First-principles data

PBE predicts that the (100) surface of Au9HgSn2 intermetallic in C2 (4.4 Å film) has a surface energy of 0.61 J/m².
PET-MAD-S 1.6 (machine-learned potential) gives the (10-11) surface of trigonal Te (5.3 Å film) a surface energy of 0.32 J/m².
PBE gives the (10-11) surface of Cu2Al3 intermetallic in R-3m (9.8 Å film) a surface energy of 1.05 J/m².
RPBE predicts that the (11-20) surface of Zn3SeTe2 in P3m1 (8.4 Å film) (remark: doubtful: it includes the strain energy of another functional's geometry) has a surface energy of 0.17 J/m².
PBEsol gives the (0001) surface of TaGeSi in P3212 (8.9 Å film) a surface energy of 2.29 J/m².
r²SCAN+rVV10 gives the (110) surface of TiTaRu2 intermetallic in Fm-3m (8.8 Å film) (remark: doubtful: it includes the strain energy of another functional's geometry) a surface energy of 2.67 J/m².
PBEsol gives the (100) surface of Ga3NAs2 in Imm2 (5.6 Å film) a surface energy of 0.74 J/m².
PBE gives the (110) surface of stishovite (SiO2) in P42/mnm (8.9 Å film) (remark: doubtful: it includes the strain energy of another functional's geometry) a surface energy of 1.38 J/m². Experimentally, SiO2 (phase not stated) has a mean surface energy of 0.287 J/m² (surface free energy in vacuo).
PBE predicts that the (11-20) surface of beryllium bismuth iodide Be2BiI in P3m1 (8.2 Å film) (remark: doubtful: it includes the strain energy of another functional's geometry) has a surface energy of 0.03 J/m².
rev-vdW-DF2 gives the (010) surface of orthorhombic MgSiN2 (12.9 Å film) (remark: doubtful: it includes the strain energy of another functional's geometry) a surface energy of 2.27 J/m².
r²SCAN gives the (100) surface of hafnium nickel silicide HfNiSi2 in Pmn21 (5.7 Å film) (remark: doubtful: it includes the strain energy of another functional's geometry) a surface energy of 1.50 J/m².
PBEsol gives the (100) surface of Ga4AlBi5 in Imm2 (6.7 Å film) a surface energy of 0.43 J/m².
SevenNet-l3i5 (machine-learned potential) gives the (010) surface of NiRuGeSi in Pmn21 (5.5 Å film) a surface energy of 1.70 J/m².
PBEsol predicts that the (10-10) surface of Sn2PbSSe2 in P-3m1 (10.9 Å film) has a surface energy of 0.42 J/m².
RPBE predicts that the (010) surface of Nb2AsP in Imm2 (5.1 Å film) (remark: doubtful: it includes the strain energy of another functional's geometry) has a surface energy of 2.31 J/m².
LDA gives the (100) surface of strontium silver silicide SrAg2Si2 in I4/mmm (8.6 Å film) a surface energy of 1.20 J/m².
PET-OMat-S (machine-learned potential) gives the (101) surface of ZnZr2 intermetallic in I4/mmm (15.8 Å film) a surface energy of 1.66 J/m².
PBE gives the (001) surface of FeSiO3 in C2/c (9.9 Å film) a surface energy of 1.26 J/m².
PET-MAD-S 1.6 (machine-learned potential) gives the (11-20) surface of η-Hf3N2 in R-3m (8.0 Å film) a surface energy of 2.57 J/m².
MS2 gives the (110) surface of calcium chromium oxide CaCrO4 in I41/amd (7.8 Å film) (remark: doubtful: it includes the strain energy of another functional's geometry) a surface energy of 0.50 J/m².
PBE gives the (11-20) surface of gallium aluminum nitride GaAlN2 in P3m1 (6.3 Å film) (remark: doubtful: it includes the strain energy of another functional's geometry) a surface energy of 2.00 J/m².
PW91 predicts that the (11-20) surface of PdAgCuIn in P3m1 (4.6 Å film) (remark: doubtful: it includes the strain energy of another functional's geometry) has a surface energy of 0.97 J/m².
PBEsol predicts that the (11-20) surface of AlGaPSb in R3m (8.3 Å film) has a surface energy of 0.55 J/m².
PBEsol predicts that the (100) surface of magnesium copper oxide MgCuO2 in Pmn21 (8.3 Å film) has a surface energy of 1.07 J/m².